## Ni5PtSi3 [Amm2, No. 38]
MACE-MPA-0 (machine-learned potential) results
remark: without LO-TO splitting
top optical phonon: 394 cm-1

## Hf3NbS8 [R-3m, No. 166]
AM05 results
density of states within about 0.4 eV of the Fermi level: 0.304 states/eV per atom

## LiCd2InTe4 [I-42m]
PET-OMAD-S (machine-learned potential) results
elastic constant C44: 16.63 GPa
Poisson's ratio (Hill average): 0.317
longitudinal speed of sound in a polycrystal: 2.961 km/s
transverse speed of sound in a polycrystal: 1.532 km/s
elastic Debye temperature: 158.7 K

## Sc2Al2B3N7 [Imm2]
SevenNet-0 (machine-learned potential) results
volume: 9 Å³/atom